First-principles data

According to optB88-vdW//rev-vdW-DF2, the CH2CHCHCH2* + O* → CH2CHCHCH* + OH* step on the (100) surface of Ir (remark: the same calculation in rev-vdW-DF2 missed its lab check) has an activation energy Ea (reference: reactants adsorbed separately) of 1.10 eV.
At the rev-vdW-DF2 level, the reaction Rh(EtCp)(cod)* + O* → Rh(cyclo[C(CHCH3)CHCHCHCH])(cod)* + OH* on Rh(211) precovered with 7.9 O per nm² (1.78 nm² cell, cod: 1,5-cyclooctadiene) (remark: this method missed its lab check on clean surfaces' barriers; the layer rearranges into a higher form than its reference, and a lower one may exist) shows an activation energy Ea (reference: reactants adsorbed separately) of 1.39 eV.
At the rev-vdW-DF2 level, the reaction Si2H6* + F* → SiH3SiH2* + HF* on Ru(0001) precovered with 11.8 F per nm² (1.02 nm² cell) (remark: this method missed its lab check on clean surfaces' barriers; it may split as it lands; only an estimate, as no saddle converged) shows an activation energy Ea (reference: reactants adsorbed separately) of 0.90 eV.
At the RPBE//rev-vdW-DF2 level, the reaction MoOCl3* + B* → MoOCl2* + BCl* on Mo(110) precovered with 23.2 B per nm² (1.12 nm² cell) shows an activation energy Ea (reference: reactants adsorbed separately) of 0.88 eV.